Calculated properties

| crystal | space group | system | method | result |
|---|---|---|---|---|
| Sc2Ni12P7 | P-6 | compare: mixture | PBEsol against the same mixture | PBEsol energy relative to the mixture of competing phases -41 meV atom⁻¹ |
| (001)-oriented Zn₂Sn₂As₃N surface | C2, No. 5 | - | r²SCAN | E_surf 0.61 J/m^2 |
| hexagonal Sc3In | P63/mmc | (0001) surface | r²SCAN | E_surf 1.19 J/m^2 |
| NiSn₂ | Fm3̄m, No. 225 | - | r²SCAN | mean atomic volume 20.1 Å^3/atom |
| SiSe | Cmc21 | - | rev-vdW-DF2 | net magnetization 0.00 μB/atom |
| (130)-oriented EuPdHg₂ surface | Cmcm, No. 63 | - | r²SCAN+rVV10 | E_surf 0.99 J/m^2 |
| Ba₃Y₂Cu₂PtO₁₀ | C2/m, No. 12 | - | HSE06 | largest atom-resolved magnetic moment 0.70 μB; μ_0M_s 0.00 T; FM stabilisation energy against the most favourable competing order -2 meV per magnetic atom |
| Ca(SH)₂ | Pnnm, No. 58 | - | r²SCAN | mean atomic volume 19.5 Å^3/atom |
| CaFeSi2O6 | C2/c | (010) surface | r²SCAN | E_surf 0.93 J/m^2 |
| Ti₆Ga₂C | Fm3̄m, No. 225 | plane: (0 0 1), along: 1 0 0 | r²SCAN | ideal strength τ_max for (001)[100] shear 14.74 GPa; shear strain at maximum shear stress 20 % |
| (101̄2)-oriented Tm₂Mn₁₂InSn₁₁ surface | P6̄m2, No. 187 | - | r²SCAN | E_surf 0.93 J/m^2 |
| wolframite-type MgWO₄ | - | - | r²SCAN+U | net magnetization 0.00 μB/atom |
| Ag₃Sb | Pmmn, No. 59 | - | r²SCAN | shear modulus 19 GPa; Young's modulus of elasticity 53 GPa |
| BaCa₂MgSi₂O₈ | P3̄, No. 147 | - | diffusion Monte Carlo on cohesion (with LDA's fixed nodes) | cohesive energy E_coh from diffusion quantum Monte Carlo 6.042 eV atom⁻¹ |
| HgNb₂O₆ | C2/m, No. 12 | - | r²SCAN | density ρ 6.52 g/cc; energy above the convex hull of competing phases 8 meV atom⁻¹; cohesive energy Ec 5.72 eV atom⁻¹ |
| (131)-oriented LaPdAu surface | Cmcm, No. 63 | - | r²SCAN | E_surf 0.91 J/m^2 |